We ran r2SCAN on MgAl4As4Se in R3m and found that its energy of formation is -0.8 eV per atom.

When 3R-tantalum carbosulfide in R-3m is calculated with rVV10 (remark: without LO-TO splitting), the top optical phonon is 573 cm⁻¹.

We ran PBEsol on InB4NAs4 in R3m (remark: without LO-TO splitting) and found that its top optical phonon is 951 cm⁻¹.

We ran PBEsol on cobalt digermanide in Cmce (+1.8% shear deformation between [001] and [100]) and found that its density of states within about 0.4 eV of the Fermi level is 0.445 states/eV per atom, its energy relative to the unstrained cell is 1.006 meV/atom and its shear stress is 1.286 GPa.

We ran r2SCAN on Hf3TiIn in Imm2 (+3% uniaxial deformation along [100]) and found that its longest distance from In to its first shell of neighbours is 3.355 Å and its mean transverse strain is -1.241 %.

We ran PET-OMat-S (machine-learned potential) on LaRh2ZnIn2 in Cccm and found that its energy of formation is -0.5 eV per atom.

We ran rev-vdW-DF2 on Ge3Sn11 in R3m and found that its energy of formation is 0.0 eV per atom.

When Na2LiTaS4 in P-42m (-1% uniaxial strain along [100]) is calculated with LDA, the calculated smallest direct gap is 3.194 eV.